{"formula": "Hf4Ru3Co", "sg": "Pmmm", "xc": "LDA", "density of states within about 0.2 eV of the Fermi level [states/eV per atom]": 0.600, "largest spin moment on one atom [μB]": 0.000}
{"formula": "RhNi4", "sg": "I4/mmm", "xc": "HSE06", "density of states within about 0.2 eV of the Fermi level [states/eV per atom]": 0.436, "spin polarisation near the Fermi level [%]": -49.70, "largest spin moment on one atom [μB]": 1.113}
{"formula": "Sc3Rh2Pt", "sg": "P4/mmm", "case": "-3% (001) biaxial strain, out-of-plane dimension fixed", "xc": "HISS", "remark": "doubtful: the k-mesh, or the interpolation on it, may be too coarse", "density of states within about 0.2 eV of the Fermi level [states/eV per atom]": 0.303, "energy relative to the unstrained cell [meV/atom]": 39.15, "mean in-plane stress, positive in tension [GPa]": -13.21}
{"formula": "Cu4NiCd", "sg": "P4/mmm", "xc": "PBEsol+SOC", "density of states within about 0.2 eV of the Fermi level [states/eV per atom]": 0.368}
{"formula": "Zr2Ti2C3", "sg": "C2/m", "case": "shear strain of +1.5% between the [001] and [010] directions", "xc": "r²SCAN", "density of states within about 0.2 eV of the Fermi level [states/eV per atom]": 0.387, "energy relative to the unstrained cell [meV/atom]": 1.433, "shear stress [GPa]": 2.279}
{"formula": "MoAgPt", "sg": "Cmmm", "xc": "PBEsol", "density of states within about 0.2 eV of the Fermi level [states/eV per atom]": 0.752, "shear modulus (Hill average) [GPa]": 83.34, "Young's modulus (Hill average) [GPa]": 221.4, "Poisson's ratio (Hill average)": 0.328, "longitudinal speed of sound in a polycrystal [km/s]": 4.776, "transverse speed of sound in a polycrystal [km/s]": 2.416}
{"formula": "Ag2Cu4Al", "sg": "Imm2", "xc": "PBEsol", "density of states within about 0.2 eV of the Fermi level [states/eV per atom]": 0.280}
{"formula": "Ti5Se4", "sg": "I4/m", "xc": "SOGGA", "density of states within about 0.2 eV of the Fermi level [states/eV per atom]": 0.705}